Calculated properties

With harmonic transition-state theory on RPBE//rev-vdW-DF2, we obtain for the reaction Al(C2H5)* → Al* + C2H5* on Al/Sc-terminated Al3Sc(111) precovered with 13.8 Al per nm² (A = 1.16 nm²) (remark: the saddle has no imaginary mode on a rigid slab) a log10(k_1/s⁻¹), forward step, T = 200 °C of 2.8, a log10(k_1/s⁻¹), forward step, T = 300 °C of 4.5, a log10(k_1/s⁻¹), forward step, T = 400 °C of 5.6 and a 300 °C reverse rate constant per site at unit coverages, log10(k/s⁻¹) of 9.7.

With harmonic transition-state theory on r²SCAN+rVV10//rev-vdW-DF2, we obtain for the reaction Al(CH3CH(CH2)CH3)(hfac)* → Al(hfac)* + CH3CH(CH2)CH3* on Al-terminated θ-CuAl2(001) (hfac: hexafluoroacetylacetonate) (remark: the same calculation in rev-vdW-DF2 missed its lab check on barriers) a log10(k_1/s⁻¹), forward step, T = 200 °C of -1.3, a log10(k_1/s⁻¹), forward step, T = 300 °C of 1.2, a log10(k_1/s⁻¹), forward step, T = 400 °C of 3.0 and a 300 °C reverse rate constant per site at unit coverages, log10(k/s⁻¹) of 9.0.